Calculated properties

Task: estimate the r²SCAN result for Ag1 Ga2 Zr1 (space group P4/mmm, #123) (pressure: 6 GPa).
Answer: ΔV/V -4.644 %

Q: What does r²SCAN give for Al1 B4 N5 (space group I-4, #82) (pressure: 8 GPa)?
A: The ΔV/V is -2.241 %.

Task: estimate the r²SCAN result for Mg1 Te1 (space group R3m, #160) (pressure: 2 GPa).
Answer: ΔV/V -4.764 %

Q: What does r²SCAN give for Ga1 Hf2 Sb3 (space group P-4m2, #115) (pressure: 3 GPa)?
A: The ΔV/V is -2.793 %.

Q: What does r²SCAN give for Ge1 Mo2 Si7 W2 (space group I4mm, #107) (pressure: 3 GPa)?
A: The ΔV/V is -1.318 %.

Q: What does r²SCAN+D3(BJ) give for Br6 Mo1 (space group P-31m, #162) (pressure: 1.5 GPa)?
A: The ΔV/V is -6.929 %.

Q: What does r²SCAN give for Co1 Ru1 Si3 V1 (space group R3m, #160) (pressure: 12 GPa)?
A: The ΔV/V is -5.428 %.

Task: estimate the r²SCAN result for AlBNP (space group P3m1) (at 5 GPa).
Answer: ΔV/V -2.644 %

Q: What does r²SCAN give for Sn2GeSi (space group P-4m2) (at 4 GPa)?
A: The ΔV/V is -5.683 %.

Task: estimate the r²SCAN result for C1 Cu1 Nb2 S2 (space group P3m1, #156) (pressure: 7.5 GPa).
Answer: ΔV/V -4.090 %

Q: What does r²SCAN give for 4H-SiC (pressure: 15 GPa)?
A: The ΔV/V is -5.718 %.

Task: estimate the r²SCAN result for Mg1 O2 Zn1 (space group P4/mmm, #123) (pressure: 5 GPa).
Answer: ΔV/V -2.614 %

Task: estimate the r²SCAN result for PtNi2Si4 (space group R-3m) (at 3 GPa).
Answer: ΔV/V -1.584 %

Q: What does r²SCAN+D3(BJ) give for P1 Si1 (space group R-3m, #166) (pressure: 4.5 GPa)?
A: The ΔV/V is -8.484 %.

Task: estimate the r²SCAN result for Hg1 Mg1 Te2 (space group P3m1, #156) (pressure: 3 GPa).
Answer: ΔV/V -6.451 %

Q: What does r²SCAN give for Al1 As1 In1 P1 (space group P3m1, #156) (pressure: 3 GPa)?
A: The ΔV/V is -3.750 %.

Q: What does r²SCAN give for Hf1 O6 Sn1 Ti1 (space group P312, #149) (pressure: 3 GPa)?
A: The ΔV/V is -1.376 %.

Q: What does r²SCAN give for Ag2 Cd1 Se4 (space group I41/a, #88) (pressure: 4 GPa) (remark: doubtful: the cell's symmetry or starting geometry may have kept it from a lower structure)?
A: The ΔV/V is -6.320 %.

Q: What does r²SCAN give for Cu3 Ir4 (space group R3, #146) (pressure: 5 GPa)?
A: The ΔV/V is -1.764 %.

Q: What does r²SCAN give for Mg5 O7 Zn2 (space group I4/mmm, #139) (pressure: 5 GPa)?
A: The ΔV/V is -2.633 %.

Q: What does r²SCAN give for Al2 N1 P1 (space group P3m1, #156) (pressure: 5 GPa)?
A: The ΔV/V is -3.719 %.

Q: What does HSE06+D3 give for AlCl3 (space group R-3) (at 4.5 GPa)?
A: The ΔV/V is -15.14 %.

Task: estimate the r²SCAN result for F6 Tl2 Zr1 (space group P-3m1, #164) (pressure: 5 GPa).
Answer: ΔV/V -10.95 %

Q: What does HSE06 give for Cd4 Mg1 Se2 Te3 (space group R3m, #160) (pressure: 6 GPa)?
A: The ΔV/V is -10.47 %.

Task: estimate the r²SCAN result for B7 Bi3 P2 Sb2 (space group R3m, #160) (pressure: 7.5 GPa).
Answer: ΔV/V -6.151 %

Task: estimate the r²SCAN result for Mg1 Ti5 (space group P-6m2, #187) (pressure: 10 GPa).
Answer: ΔV/V -8.393 %

Q: What does r²SCAN give for Ba3 Lu2 O7 (space group I4/mmm, #139) (pressure: 12 GPa)?
A: The ΔV/V is -8.918 %.

Q: What does r²SCAN give for Al1 Lu1 O1 Y2 (space group P4/mmm, #123) (pressure: 15 GPa)?
A: The ΔV/V is -12.07 %.

Task: estimate the r²SCAN result for Al3 In3 N1 P5 (space group P3m1, #156) (pressure: 3 GPa).
Answer: ΔV/V -3.231 %

Q: What does r²SCAN give for Ga4BP4Sb (space group R3m) (at 6 GPa)?
A: The ΔV/V is -6.210 %.

Q: What does HSE06 give for Cl4 Cs2 Yb1 (space group I4/mmm, #139) (pressure: 3 GPa)?
A: The ΔV/V is -11.64 %.

Task: estimate the r²SCAN result for C2 Si1 Ti1 (space group P63mc, #186) (pressure: 5 GPa).
Answer: ΔV/V -2.510 %